DFT results

r2SCAN+rVV10 run on Si32P4O74 supercell representing PSG with Si/P = 8, reaction P=O + NH3 → P(NH2)-OH of one molecule with one P=O bond, at one 1.45 Å bond picked for a low transition state and for a low product, with the attacked P bonded to 4 O, and the double bond's O to 1 P, at the transition state (remark: the glass is a bond-switching model) finished: Bader atomic charge Q of the attacked phosphorus centre = 3.68 e, net Bader charge on the double-bond oxygen = -1.39 e, Bader charge of the nitrogen from the molecule = -1.43 e, net Bader charge on the transferring H = 0.58 e